Simulation summary

When monoclinic (P21/c) ZrO2 where Y and Si occupy 12.5% and 6.25% of the cation sites and compensating vacancies occupy 3.12% of the O sites (σ = 0, single SQS configuration, Zr26Y4Si2O62) is calculated with DFT-PBEsol (remark: not checked against measurements; the monoclinic phase is strongly distorted), the shortest pseudocubic lattice parameter is 5.182 angstrom, the median of the three pseudocubic lattice parameters is 5.186 angstrom and the longest edge of the pseudocubic cell is 5.358 angstrom.
When antipolar o-Hf0.5Zr0.5O2 (Pbca) with Ce substituted at 3.12% of the cation sites (σ = 0, single SQS configuration, Zr16Hf15CeO64) is calculated with r2SCAN+rVV10, the shortest pseudocubic lattice parameter is 5.028 angstrom, the median of the three pseudocubic lattice parameters is 5.079 angstrom and the longest edge of the pseudocubic cell is 5.249 angstrom.
When tetragonal P42/nmc Hf0.5Zr0.5O2 with Gd substituting 6.25% of the cation sites and charge-compensating vacancies on 1.56% of the O sites (Hf15Zr15Gd2O63 SQS supercell, one configuration, matched to the polar phase's (001) plane at -1% biaxial strain, own lowest-energy orientation) is calculated with DFT-PBEsol (remark: not checked against measurements; the tetragonal cell is distorted, and is tetragonal only on average), the shortest pseudocubic lattice parameter is 5.002 angstrom, the median of the three pseudocubic lattice parameters is 5.180 angstrom and the longest edge of the pseudocubic cell is 5.207 angstrom.
We ran r2SCAN+rVV10 on m-phase ZrO2 (P21/c) containing aluminum at 6.25% and tantalum at 6.25% of all cations (Zr28Al2Ta2O64 SQS supercell, one configuration, matched to the polar phase's (001) plane at -2% biaxial strain, own lowest-energy orientation) (remark: not checked against measurements) and found that its shortest pseudocubic lattice parameter is 4.919 angstrom, its median of the three pseudocubic lattice parameters is 5.167 angstrom and its longest edge of the pseudocubic cell is 5.340 angstrom.